Calculated properties

[HSE] diamond cubic elemental silicon (Fd3̄m), Mg substitutional (MgSi), charge -1, spin 1/2, about C3v symmetry, nucleus: Si with 3 Si at 2.32 to 2.33 Å and 1 Mg at 2.66 Å, with the most spin (remark: the isotropic part lacks core polarization): isotropic hyperfine constant a(²⁹Si) = -93.6 MHz, axial spin-dipolar term b of the ²⁹Si A-tensor (A∥ = a_iso + 2b) = -50.4 MHz
[r²SCAN on HSE06 geometries] 4H-carborundum (P6₃mc), F incorporated on the C sublattice (FC), 4H polytype, charge 0, spin 1/2, on the quasi-cubic site of C, about Cs symmetry, nucleus: Si with 4 C at 1.88 to 1.89 Å, 4.93 Å from the atom with the most spin, mean of 2 alike (remark: the isotropic part lacks core polarization): isotropic hyperfine constant a(²⁹Si) = -23.6 MHz, axial spin-dipolar term b of the ²⁹Si A-tensor (A∥ = a_iso + 2b) = -1.31 MHz
[r²SCAN on HSE06 geometries] beta-Si3N4 (P63/m), Al on Si's site next to C on N's site, charge +1, spin 1/2, on the N site with 3 Si at a mean 1.73 Å, about C1 symmetry, nucleus: Si with 3 N at 1.71 to 1.73 Å and 1 C at 1.93 Å, 1.93 Å from the atom with the most spin, the higher in isotropic coupling's size of 2 such (remark: the isotropic part lacks core polarization): isotropic hyperfine constant a(²⁹Si) = 21.2 MHz, axial spin-dipolar term b of the ²⁹Si A-tensor (A∥ = a_iso + 2b) = -1.67 MHz
[DD-PBE0 on HSE06 geometries] quartz (silicon(IV) oxide) (P3₂21), Ge incorporated on the Si sublattice adjacent to B incorporated on the Si sublattice (GeSi–BSi), charge 0, spin 1/2, about C1 symmetry, nucleus: Si with 4 O at 1.61 Å, 4.26 Å from the atom with the most spin (remark: the isotropic part lacks core polarization): isotropic hyperfine constant a(²⁹Si) = -0.21 MHz, axial spin-dipolar term b of the ²⁹Si A-tensor (A∥ = a_iso + 2b) = -0.26 MHz
[DD-PBE0 on HSE06 geometries] zincblende SiGe (F4̄3m), Si vacancy adjacent to the Ge vacancy (VSi–VGe), an ordered alloy, charge -2, spin 1, about Cs symmetry, nucleus: Si with 4 Ge at 2.40 to 2.42 Å, 8.06 Å from the atom with the most spin, mean of 2 alike (remark: the isotropic part lacks core polarization): isotropic hyperfine constant a(²⁹Si) = -6.33 MHz, axial spin-dipolar term b of the ²⁹Si A-tensor (A∥ = a_iso + 2b) = -1.06 MHz
[HSE] sinoite (disilicon dinitride oxide), interstitial H adjacent to F incorporated on the O sublattice (Hᵢ–F(O)), charge -1, spin 1/2, about Cs symmetry, nucleus: Si with 1 O at 1.64 Å and 3 N at 1.72 to 1.73 Å, 3.07 Å from the atom with the most spin, mean of 2 alike (remark: this charge is never the stable one; the isotropic part lacks core polarization): isotropic hyperfine constant a(²⁹Si) = -21.9 MHz, axial spin-dipolar term b of the ²⁹Si A-tensor (A∥ = a_iso + 2b) = -1.31 MHz